First-principles data

Sr3TiO5 (Pmmn)
functional: r²SCAN
formation energy: -3.19 eV atom⁻¹

YCo$_4$B (P6/mmm, hexagonal)
functional: r²SCAN
formation energy: -0.20 eV atom⁻¹

Ti3Co4Cu (R-3m)
functional: revTPSS
formation energy: -0.33 eV atom⁻¹

Ca2Al2S5 (P-3m1)
functional: r2SCAN+rVV10
formation energy: -1.73 eV atom⁻¹